Formula  Symmetry  System  Method  Remark  Ballistic electrical conductance for a chemical potential shift of -0.2 eV [G₀]  Ballistic electrical conductance for a chemical potential shift of -0.1 eV [G₀]  Ballistic electrical conductance for a chemical potential shift of +0.1 eV [G₀]  Ballistic electrical conductance for a chemical potential shift of +0.2 eV [G₀]
tantalum metal  Im3̄m  unsupported Ø 1.06 nm nanowire with [100] axial orientation, made, 16 atoms per unit cell, T = 300 K, transport along the wire axis  r2SCAN meta-GGA  not checked against measurements; magnetic here, unlike the bulk, perhaps spuriously; another spin state competes  11.6  10.4  12.8  14.9